DFT (PBEsol) predicts that YInGa2N4 (space group R3m) has a V/N of 11.4 Å³/atom.
B3LYP+D3(BJ) predicts that NaNbO2S (space group No. 123) has a calculated bandgap energy of 2.01 eV.
PBEsol+D3 predicts that GaAl2N3 (space group No. 8) (Cm chemical order, 39% hetero-pairs) (remark: doubtful: it includes the strain energy of another functional's geometry) has a ΔE_f of -1.42 eV/atom.
DFT-LDA gives TiVO4 (space group No. 65) (under biaxial strain of +1.2% in the (100) plane) a calculated bandgap energy of 0.00 eV.